## interfacial Br at coincident Cu(111)/Ru(0001), Γ = 1/0.72 atoms/nm², 13:12 interface supercell, twisted by 16.1°, Ru lattice strained -2.7% and -2.7%
DFT (PBEsol) results
remark: the same calculation in r2SCAN missed its lab check; an idealized interface, with no sites tried inside the Ru; the conductor would break within itself first
Δ(2γ_int) per solute atom in the Rice-Wang model, solute on the Cu fracture surface (negative = embrittling): -3.41 eV

## amorphous 3:1:2 indium-gallium-zinc oxide, O atom (of those within 4 Å) whose 1s level changes most at an O vacancy holding one H (charge +1)
HSE06 ΔSCF on r2SCAN geometries results
remark: not checked against measurements; a learned potential made the glass; without the cell's charged background, about 0.2 eV higher per unit of positive charge; some sites aren't minima in HSE06; some sites include a lasting rearrangement of the glass
average O 1s binding energy shift of 21 sites with respect to the O average in the defect-free film: 0.01 eV
O 1s binding energy minus its mean over O atoms in the defect-free film, lowest of 21 sites: -0.87 eV
highest of 21 site-resolved oxygen 1s binding-energy shifts, with the oxygen mean in the defect-free film taken as zero: 0.75 eV

## CdTe, vacancy–Na defect pair (v_Cd–Na_Cd), lowest-energy configuration for each charge state
DD-r2SCAN results
remark: not checked against measurements
lowest principal elastic dipole moment at charge -1 and EF = Ev (positive sign: defect expands the lattice): -9.5 eV
P2 (principal elastic dipole components ordered P1 ≤ P2 ≤ P3, positive = expansive), q = -1, EF = E_VBM: -2.7 eV
most positive principal value of the elastic dipole tensor for charge state -1, Fermi level pinned at the VBM (positive for an expansive defect): -1.8 eV

## N-terminated ε-TaN(10-11) with Pt in place of one N atom in the top plane, off-site relaxation of Pt
rev-vdW-DF2 results
vertical position of Pt above the clean surface's outermost atoms: 0.83 Å
off-site relaxation distance of platinum: 0.86 Å
distance from the platinum atom to its nearest tantalum neighbor: 2.53 Å
distance from the platinum atom to its nearest nitrogen neighbor: 3.05 Å
q_Bader(Pt): -1.03 e
maximum relaxation distance of any host atom: 0.09 Å

## TaAl3 [I4/mmm], D022 structure, under a constant hydrostatic pressure of 8 GPa, in tension along [100], other stresses relaxed, stress and strain counted from the hydrostatic state
DFT (PBEsol) results
remark: not checked against measurements; in r2SCAN an instability sets in before the peak
theoretical tensile strength, taken at the first true-stress peak: 23.7 GPa
engineering tensile strain at peak stress: 13.8 %

## LaF3(0001), reaction La(CF3COO)2* + F* + CF3COOH(g) → La(CF3COO)3* + HF(g) at a top La atom (originally bonded to 9 F), 1.33 nm² cell
HSE06-D3(BJ)//r2SCAN+rVV10 results
remark: not checked against measurements
energy change on ligand uptake: -0.26 eV

## isolated Ta_ad on Al(111) (biaxial tension, ε = 1.5%)
r2SCAN+rVV10 results
remark: the adatom is metastable, as it's lower once it enters or rearranges the surface
energy change upon incorporation by exchange with a surface atom: -3.244 eV

## HBr adsorbed at the bare (110) facet of GaSb, coverage 0.63 per nm², reacted: split into Br (on Ga) and H (on Sb), 1 Br-H bond opened
RPBE-D3//r2SCAN+rVV10 results
remark: the same calculation in r2SCAN+rVV10 missed its lab check; other products may be lower
energy of reactive adsorption from the gas phase, negative for exothermic adsorption: -0.93 eV

## 4H-SiC, C–C defect pair (C_Si–C_Si), 4H polytype, charge +1, spin 1/2, on the quasi-cubic site of Si and the quasi-cubic site of Si, about C1 symmetry, nucleus: Si with 4 C at 1.86 to 1.91 Å, 1.91 Å from the atom with the most spin
PBEsol on HSE06 geometries results
remark: the isotropic part lacks core polarization
A_iso(²⁹Si): 22.9 MHz
²⁹Si anisotropic hyperfine parameter b (with A∥ = a + 2b): 1.16 MHz

## diffusion of the interstitial N along the coincidence interface of RuAl(110) with O-terminated α-quartz SiO2(0001), 10:6 coincidence cell, rotation angle 0°, SiO2 strained by 1.1% and -1%
DFT (PBEsol) results
remark: the same calculation in r2SCAN missed its lab check; an idealized interface; not relaxed in its magnetic state; the interface was relaxed in a higher electronic state
defect segregation energy with respect to bulk RuAl (negative = bound): -1.38 eV

## intermediate local minimum on the PES of the gas-phase insertion ScBr3 + SiF2 → Sc(SiBrF2)Br2, singlet state, old and new bonds both present
ωB97X-D3(BJ) results
r(Sc–Br) of the scissile bond: 2.59 Å
Sc-Br Mayer bond order (bond broken by the reaction): 0.62
r_Sc–Si (bond formed during the reaction): 2.94 Å
bond order (Mayer) of the Sc–Si bond formed on going from reactants to products: 0.05
r_Si–Br (bond formed during the reaction): 2.55 Å
bond order (Mayer) of the Si–Br bond formed on going from reactants to products: 0.64

## zinc-blende InP [F-43m], vacancy of In next to interstitial H, charge -1, spin 1/2, about Cs symmetry
DD-PBE0 on HSE06 geometries results
N↑ − N↓ summed over all H atoms: 0.01 electrons
N↑ − N↓ summed over all In atoms: 0.04 electrons
N↑ − N↓ summed over all P atoms: 0.94 electrons

## amorphous 1:2:1 indium-gallium-zinc oxide, O atom (bonded to 1 In, 1 Ga and 1 Zn; 3.24 Å from the defect) at interstitial H (charge -1; as a hydroxyl; nearest metals Zn at 2.5 Å, Ga at 2.5 Å, Ga at 2.6 Å, Zn at 2.9 Å and Ga at 3.1 Å)
DFT (r2SCAN) results
remark: such values missed their lab check; a learned potential made the glass; it may ionize in a larger cell; metals trap two of the electrons, and in HSE06 such forms are almost never as stable as charge +1; includes a lasting rearrangement of the glass
¹⁷O quadrupole coupling constant (C_Q): 6.13 MHz
asymmetry parameter η of the electric field gradient tensor: 0.28

## reaction MoCp(CO)2(NO)* → Mo(CO)2(NO)* + (Cp)* on Mo(321) precovered with 10.8 NH per nm², slab cell with a surface area of 1.67 nm²
harmonic transition-state theory on r2SCAN+rVV10//rev-vdW-DF2 results
remark: the same calculation in rev-vdW-DF2 missed its lab check on clean surfaces' barriers; the surface itself rearranges; an adsorbed state may be short-lived; it may split as it lands; the barrier may be far too high, as the path may not begin at the reactant's lowest pose; only an estimate, as no saddle converged; may be too fast, as any rise to the separated fragments isn't counted
log10(kf/s⁻¹) at 200 °C: -5.1
log10(kf/s⁻¹) at 300 °C: -2.1
log10(kf/s⁻¹) at 400 °C: 0.1

## the product complex of the gas-phase ligand exchange TaI5 + GeH4 → TaHI4 + GeH3I, singlet
ωB97X-D3(BJ) results
r(Ta–I) of the scissile bond: 2.97 Å
Ta-I Mayer bond order (bond broken by the reaction): 0.48
r(Ge–H) of the scissile bond: 2.68 Å
Ge-H Mayer bond order (bond broken by the reaction): 0.03
r_Ta–H (bond formed during the reaction): 1.73 Å
bond order (Mayer) of the Ta–H bond formed on going from reactants to products: 0.89

## adsorbed SiH3SiH2 on Si-terminated NiSi2(111) carrying 9.5 pre-adsorbed Cl per nm², slab cell with a surface area of 1.15 nm²
rev-vdW-DF2 results
remark: the surface itself rearranges; the layer rearranges into a higher form than its reference, and a lower one may exist
net adsorbate charge (Bader partitioning of the electron density): 0.24 e
ΔWF on adsorption: -0.22 eV
top harmonic vibrational frequency of the adsorbed species: 2212 1/cm